amorphous HfO₂ surface at a coverage of 6.7 F atoms per nm², surface Hf atom (bonded to 5 O and F; 4.0 Å below the adsorbate-free surface's top heavy atom) beside reacted SiCl4 (split into Cl3Si (on O) and Cl (on Hf)), adsorbate coverage of 0.84 per nm²
functional: PBEsol ΔSCF on r²SCAN+rVV10 geometries
remark: its lab check passed, but had no case like this; one small patch, and a learned potential made the glass; the surface is metastable, as it has a lower form; its calibration, in a metal, may not carry over; other products may be lower; less sure for a transition metal in a compound
EB(Hf 4f7/2) (adsorbate-free surface E_vac = 0, calibrated to one experimental line): 22.16 eV